Computed values

With rev-vdW-DF2, we obtain for the reaction CH3CH(CH3)OH* → CH3CH(CH3)O* + H* on Ru(0001) precovered with 1.9 chd per nm² (1.59 nm² cell, chd: 1,3-cyclohexadiene) a transition-state O–H bond length for the bond being broken of 1.42 Å, a transition-state imaginary-mode wavenumber with immobile slab atoms, sign dropped of 952 cm-1, a transition-state net Bader charge of the adsorbate of -0.41 e and a zero-point energy contribution to the forward activation barrier of -0.23 eV.
Calculations on the Be$_{Al}$ defect in α-Al$_2$O$_3$ [R$\bar{3}$c] (overall spin moment 1 μB when the defect charge is 0, 0 μB when it is -1) with DD-r2SCAN (remark: such values missed their lab check) yield a vertical transition energy for radiative electron capture, initial charge state 0 of 6.19 eV, a vertical electron photoionization energy of the defect in charge state -1 of 9.45 eV, a classical (Franck-Condon) emission energy for radiative hole capture at charge -1 of 0.70 eV and an E$_{opt}$ (vertical), hole photoionization to the valence band from charge 0 of 3.96 eV.
With RPBE//rev-vdW-DF2, we obtain for the SiHCl$_3$* → SiCl$_3$* + H* step on Co/Si-terminated CoSi(100) carrying 0.6 preadsorbed 1,4-diisopropyl-1,4-diazabutadiene (iPr-dad) ligands per nm² (1.56 nm² cell, iPr-dad: 1,4-diisopropyl-1,4-diazabutadiene) a forward barrier E$_a$,fwd, referenced to the adsorbed reactant of 0.27 eV and an apparent activation energy relative to the gas-phase reactant of -0.32 eV.
With r2SCAN-D4//ωB97X-D3(BJ), we obtain for CrO$_2$Cl$_2$ + NH$_3$ → Cr(NH$_2$O)(OH)Cl$_2$ (addition, gas phase) (remark: not checked against measurements) a heat of reaction ΔH at 298 K of 0.1 kJ mol⁻¹.
Calculations on an O atom (bonded to 2 Ga at 1.83 Å with an angle of 139°; 2.9 Å from the defect's centre; 3.0 Å into the amorphous InGaZnO4 from the interface) at an O vacancy with 2 N in place of 2 O beside it (charge 0; 1.0 Å into the amorphous InGaZnO4 from the interface) in a stack of amorphous SiO2 on amorphous InGaZnO4 with r2SCAN ΔSCF on HSE06 geometries (remark: atoms' shifts narrowly missed their lab check; one small model of the interface; includes a wider rearrangement of the stack) yield a ΔBE(O 1s) vs. the interior mean of defect-free amorphous InGaZnO$_4$ of -0.27 eV.
Calculations on vacancy-assisted potassium migration in Ni$_3$Si [Pm$\bar{3}$m] (Ni-site species + V_Ni pair, chemical-potential range cut off by elemental precipitation or spontaneous vacancies, stability against other compounds not imposed) with PBEsol on r2SCAN geometries (remark: the same calculation in r2SCAN missed its lab check; diffusion in real samples may be far faster) yield a Ni-rich activation energy for diffusion via equilibrium vacancies of 2.22 eV and a Si-rich activation energy for diffusion via equilibrium vacancies of 1.51 eV.
With DFT (PBEsol), we obtain for the band of the O-H stretch of weakly hydrogen-bonded OH bonded to Hf and Si (mixed with the O-H stretch of hydrogen-bonded OH bonded to Si; one mode per cell) at the reacting site after the step O-HfCl3* + Me2NNH2 → O-HfCl2(NHNMe2)* + HCl (earlier: HfCl4 binds at O-H and loses Cl as HCl) on α-cristobalite SiO2(101) with 4.9 single silanols per nm² (1.6 nm² cell) (remark: such values missed their lab check in r2SCAN+rVV10; the product may have lower forms) a band position (harmonic approximation) of 3549 cm-1.
Calculations on the (Al$_{Si}$–F$_{O}$) defect complex in zircon-type ZrSiO$_4$ (charge 0, atom: Al with 3 O at 1.70 Å and 1 F at 1.76 Å, part of the defect) with DFT (r2SCAN) yield an Al Bader charge q (ground state) of 2.47 e.
Calculations on the (Al$_{Hf}$–S$_{O}$) defect complex in monoclinic HfO$_2$ (lowest-energy configuration for each charge state) with hybrid DFT (HSE06) (remark: not checked against measurements) yield a lowest principal value of the elastic dipole tensor for q = +3, E$_F$ = E$_{VBM}$ (positive = expansive) of -3.8 eV, an elastic dipole P$_{mid}$ (intermediate eigenvalue, positive for outward expansion of the crystal), charge +3, E$_F$ = VBM of 11.0 eV and a largest eigenvalue of the defect force-dipole tensor at charge +3, with the Fermi level at the valence band edge (positive when the defect expands the lattice) of 12.4 eV.
Calculations on the (F$_{O}$–V$_{O}$) defect complex in wurtzite BeO [P6$_3$mc] (charge -1, atom: F with 3 Be at 1.62 to 1.75 Å, part of the defect) with PBEsol ΔSCF on r2SCAN geometries (remark: such values missed their lab check, which had only other elements) yield a F 1s XPS chemical shift vs. F on the O site (q = +1) of -2.02 eV.
With HSE06 (partly with r2SCAN force constants) + T-matrix and Boltzmann transport, we obtain for the C$_{O}$ defect in monoclinic ZrO$_2$ (O_3c site, defect charge -2, scattering by carriers omitted, directional average) (remark: the same calculation in r2SCAN missed its lab check on dopants that give free carriers; the defect's scattering is probably a little low; the host's anharmonic force constants fit less well than usual) a κ$_{lat}$(300 K) at a defect concentration of 1×10¹⁷ cm⁻³ of 10.6 W m-1 K-1, a κ$_{lat}$(300 K) at a defect concentration of 1×10¹⁸ cm⁻³ of 10.6 W m-1 K-1, a phononic thermal conductivity at room temperature with 1 × 10¹⁹ defects per cubic centimetre of 10.4 W m-1 K-1, a lattice thermal conductivity at room temperature for a defect concentration of 1 × 10²⁰ cm⁻³ of 9.16 W m-1 K-1 and a lattice thermal conductivity at room temperature for a defect concentration of 1 × 10²¹ cm⁻³ of 5.60 W m-1 K-1.
Calculations on the band of the Si-O stretch of OH bonded to Si (mixed with the rock of CH3 bonded to Si; 2 modes per cell) at the reacting site after the step O-H* + SiMe3(NMe2) → O-SiMe3* + HNMe2 on 4H-SiC(0001) with 1 ML of OH atop the surface Si atoms (A$_{cell}$ = 1.0 nm²) with rev-vdW-DF2 (remark: an idealized termination; the product may have lower forms) yield an intensity-weighted centroid of the harmonic frequencies of 840 cm-1.